First-principles data

r2SCAN+D3(BJ)-ATM+SOC predicts that monoclinic ordered LaP0.25As0.25Sb0.5 (P2/m) (-1% uniaxial deformation along [001]) has a mean density of states in a window of roughly ±0.2 eV centred on E_F of 0.080 states/eV per atom.

DFT (PBEsol) gives cubic CrAg3S4 (P-43m) a lowest zone-centre optic mode frequency (negative when imaginary) of 40.90 cm^-1.

DFT (PBEsol) predicts that monoclinic ordered Cd0.5Zn0.5Sn0.5Ge0.5Se2 (Pm) has an average volume per atom of 25.2 A^3/atom.

DFT (PBEsol) predicts that orthorhombic Sr2OIBr (Ima2) (biaxially strained by +1.5% in the (100) plane) (remark: without LO-TO splitting) has a highest Γ-point phonon frequency of 466 cm^-1.

DFT (LDA) predicts that Sr6N2BiSb (Fm-3m) has a Debye temperature (elastic) of 308.1 K.

MS-B86bl predicts that monoclinic ordered AlP0.625Sb0.375 (Pm) (biaxially strained by +1.5% in the (010) plane) has a theoretical lowest direct bandgap of 0.821 eV.

DFT (r2SCAN) gives monoclinic ordered In0.5Ga0.5P0.5Sb0.5 (Cm) an average volume per atom of 27.1 A^3/atom.

MACE-MPA-0 (machine-learned potential) predicts that Co2GeS4 (I-42m) has an average volume per atom of 18.3 A^3/atom.